Calculated properties

| formula | symmetry | case | theory | remark | elastic tensor component C33 [GPa] | elastic tensor component C44 [GPa] | VRH Poisson's ratio | longitudinal wave speed cL in a polycrystal [km s⁻¹] | transverse acoustic velocity vT in polycrystalline form [km s⁻¹] | Debye characteristic temperature from elastic data [K] |
|---|---|---|---|---|---|---|---|---|---|---|
| Al3Se3S | R-3m | - | r²SCAN | - | 128.4 | 17.26 | 0.357 | 5.111 | 2.411 | 294.6 |
| BaCd4GeSi2 | P4/mmm | - | PBEsol | - | 88.04 | 36.42 | 0.300 | 3.829 | 2.046 | 239.8 |
| CaInBr3 | R3m | lattice parameters set to CaInCl3 values | r²SCAN | - | 41.57 | 21.94 | 0.367 | 3.546 | 1.626 | 172.4 |
| CsCdBiBr6 | P312 | - | PBEsol | - | 11.48 | 4.97 | 0.347 | 2.038 | 0.987 | 96.15 |
| BaAu3Cu2 | P6/mmm | - | HSEsol | doubtful: it relaxed to a cell whose proportions differ from the given one's by over 8% | 148.6 | 31.46 | 0.374 | 3.299 | 1.479 | 185.2 |
| W2Ir3Ru3 | P-3m1 | - | r²SCAN | - | 724.7 | 191.7 | 0.250 | 5.973 | 3.449 | 470.5 |
| Rh2Cu7 | P-31m | - | PBEsol | - | 334.1 | 59.85 | 0.327 | 5.422 | 2.748 | 401.4 |
| ScHfBi | P4/nmm | - | r²SCAN | - | 162.4 | 24.73 | 0.322 | 3.569 | 1.828 | 211.1 |
| NaHgF3 | R3c | - | PBEsol | - | 46.11 | 16.69 | 0.358 | 3.233 | 1.521 | 206.5 |
| NbWAl10 | P312 | - | r²SCAN | - | 277.8 | 103.0 | 0.201 | 7.265 | 4.447 | 585.8 |